* ScBi2FeO6 [R3]: SevenNet-0 (machine-learned potential) elastic constant C44 37.65 GPa, Poisson's ratio (Hill average) 0.286, longitudinal speed of sound in a polycrystal 4.174 km/s, transverse speed of sound in a polycrystal 2.284 km/s, elastic Debye temperature 318.8 K
* In3AlAs3Sb [R3m]: PET-OMat-S (machine-learned potential) elastic constant C44 22.04 GPa, Poisson's ratio (Hill average) 0.280, Vickers hardness (empirical estimate) 3.643 GPa, longitudinal speed of sound in a polycrystal 3.966 km/s, transverse speed of sound in a polycrystal 2.193 km/s, elastic Debye temperature 234.9 K
* 4H-Ge: PET-OMAD-S (machine-learned potential) elastic constant C44 36.48 GPa
* Mo [Im-3m]: PBEsol elastic constant C44 110.6 GPa, Poisson's ratio (Hill average) 0.300, longitudinal speed of sound in a polycrystal 6.607 km/s, transverse speed of sound in a polycrystal 3.530 km/s, elastic Debye temperature 472.1 K; vs experiment: C44 = 111 GPa (single crystal, 298 K), Poisson's ratio = 0.31 (bcc, 298 K), longitudinal speed of sound = 6.29 km/s (293 K), transverse speed of sound = 3347 m/s (direct shear wave propagation), Debye temperature = 450 K (bcc)
* W [Im-3m]: PBE elastic constant C44 143.5 GPa; vs experiment: C44 = 151.4 GPa (single crystal)
* NaAgHgTe2 [P-4m2]: AM05 (remark: doubtful) elastic constant C44 11.13 GPa, Poisson's ratio (Hill average) 0.376, longitudinal speed of sound in a polycrystal 2.811 km/s, transverse speed of sound in a polycrystal 1.252 km/s, elastic Debye temperature 136.2 K
* BiI3 [P-31m]: PET-OMAD-S+D3(BJ) (machine-learned potential) elastic constant C44 8.54 GPa, Poisson's ratio (Hill average) 0.289
* ordered Ta0.5Nb0.5C [P-6m2]: PET-MAD-S 1.6 (machine-learned potential) elastic constant C44 32.50 GPa
* Ga2AlPAs2 [I-4m2]: GFN1-xTB (tight binding) elastic constant C44 40.11 GPa
* Ru2NiCu [R-3m]: PET-OMat-S (machine-learned potential) elastic constant C44 91.09 GPa, Poisson's ratio (Hill average) 0.295, longitudinal speed of sound in a polycrystal 5.814 km/s, transverse speed of sound in a polycrystal 3.133 km/s, elastic Debye temperature 445.6 K
* Ca2ZrSnO6 [P4/mmm]: MACE-MPA-0 (machine-learned potential) elastic constant C44 60.43 GPa
* ordered Mg0.4Zn0.6S0.8Se0.2 [R3m]: PET-OMat-S (machine-learned potential) elastic constant C44 19.88 GPa
* TaMnSi [P-62m]: PET-OMat-S (machine-learned potential) elastic constant C44 156.6 GPa, Poisson's ratio (Hill average) 0.237, longitudinal speed of sound in a polycrystal 5.690 km/s, transverse speed of sound in a polycrystal 3.342 km/s, elastic Debye temperature 460.1 K
* MgHfSb2 [R-3m]: PET-OMAD-S (machine-learned potential) elastic constant C44 30.49 GPa, Poisson's ratio (Hill average) 0.353, longitudinal speed of sound in a polycrystal 3.484 km/s, transverse speed of sound in a polycrystal 1.661 km/s, elastic Debye temperature 190.8 K
* RbSn2As3O12 [R-3]: MACE-MPA-0 (machine-learned potential) elastic constant C44 45.43 GPa, Poisson's ratio (Hill average) 0.199, longitudinal speed of sound in a polycrystal 4.646 km/s, transverse speed of sound in a polycrystal 2.848 km/s, elastic Debye temperature 375.7 K
* V5NbC3N3 [P3m1]: MACE-MPA-0 (machine-learned potential) elastic constant C44 94.45 GPa